CdZnSi4O10 [Amm2] | vdW-DF-cx (remark: doubtful: it includes the strain energy of another functional's geometry) | formation enthalpy -2.3 eV atom⁻¹
zinc tin nitride (ZnSnN2) [P-6m2] | PBE+D3 | near-Fermi-level density of states (DOS, window half-width ≈ 0.2 eV) 0.261 states/eV per atom | ⟨v_F⟩ 2.857 10⁵ m/s
SiGe [Amm2], +2.4% biaxial strain in the (100) plane | Tersoff (force field) | lowest optical phonon frequency at Γ (imaginary shown as negative) 125.8 1/cm
WVS4 [P-6m2] | rev-vdW-DF2 | net magnetization 0.1 Bohr magnetons per atom
MoReS4 [P-3m1] | DFT (PBE) | near-Fermi-level density of states (DOS, window half-width ≈ 0.4 eV) 0.452 states/eV per atom
W6C5 [C2/m] | PET-OMat-S (machine-learned potential) | incompressibility 349 GPa
MgHgZn2Te4 [P-4m2] | DFT (PBE) (remark: without LO-TO splitting) | top zone-centre optical mode 270 1/cm
TaNbC2 [P-6m2] | DFT (PBE) | mean atomic volume 12 Å³/atom
LiSbTe2 [R-3m] | PET-OMAD-S (machine-learned potential) | elastic tensor component C44 26.15 GPa
Zr3GeO8 [Pmmm] | DFT (r2SCAN) | first-shell Zr bond distance (max.) 2.166 Å
SnGe3S2Se2 [Pm], uniaxial strain ε = +2.4% along [010] | DFT (PBEsol) | computed band gap 0.7 eV
LiCoSc2 [Fm-3m] | DFT-LDA | mean atomic volume 15 Å³/atom